DFT results

formula, symmetry, case, functional, result, measured
rhombohedral ordered Mg₀.₄Cd₀.₆S, "R3m, No. 160", "+1.5% (0001) biaxial strain, out-of-plane dimension fixed", r2SCAN meta-GGA, min. optical phonon freq. at Γ (imag. as negative) 32.87 cm-1; one-third of the trace of the high-frequency dielectric tensor 4.718; isotropically averaged refractive index n(λ → ∞) 2.172; signed birefringence (nε − nω) -0.027, -
tetragonal Nb₄Mn, "I4/m, No. 87", "+3% (001) biaxial strain, out-of-plane dimension fixed", DFT (PBEsol), min. optical phonon freq. at Γ (imag. as negative) 144.3 cm-1, -
monoclinic SiO₂, "Cc, No. 9", (010) in-plane biaxial strain of -0.8%, r2SCAN meta-GGA, min. optical phonon freq. at Γ (imag. as negative) 46.28 cm-1; one-third of the trace of the high-frequency dielectric tensor 2.161; isotropically averaged refractive index n(λ → ∞) 1.470, "unstrained SiO2 (amorphous): electronic permittivity 2.1; unstrained SiO2 (tridymite, Cc): refractive index 1.47 (at 589 nm, average over directions)"
InAl5P4As2, P3m1, -, r2SCAN meta-GGA, min. optical phonon freq. at Γ (imag. as negative) 41.70 cm-1, -